Calculated properties

SnWO5 (Amm2) was studied in GGA-PBEsol, where its density equals 6.491 g/cm3, its mean nearest-neighbour distance equals 1.897 Å, its unit-cell edge length a equals 3.809 Å, its cell length b equals 3.793 Å, its unit cell dimension c equals 13.55 Å and its mean bond length between the Sn site and its 5 nearest neighbours equals 2.019 Å. HgBiO2 (C2/m) was studied in r²SCAN (remark: doubtful: it includes the strain energy of another functional's geometry), where its energy relative to the P63/mmc phase equals -192.0 meV/atom.